DFT results

## Sc<sub>2</sub>Fe<sub>2</sub>In intermetallic (No. 12)
r2SCAN results
colour CIELAB (L*): 76
colour CIELAB (a*): 1
colour CIELAB (b*): 3
colour CIELAB (C*): 3

## Y<sub>6</sub>GeAs<sub>2</sub>Te<sub>3</sub> (No. 12)
r2SCAN+rVV10 results
colour CIELAB (L*): 62
colour CIELAB (a*): 0.00
colour CIELAB (b*): -1
colour CIELAB (C*): 1

## Ba<sub>2</sub>Pd<sub>4</sub>AuIn<sub>3</sub> intermetallic (No. 115)
r2SCAN results
colour CIELAB (L*): 79
colour CIELAB (a*): 7
colour CIELAB (b*): 8
colour CIELAB (C*): 11

## rubidium silver zinc fluoride Rb<sub>4</sub>AgZn<sub>3</sub>F<sub>12</sub> (No. 229)
r2SCAN results
colour CIELAB (L*): 21
colour CIELAB (a*): 2
colour CIELAB (b*): 2
colour CIELAB (C*): 3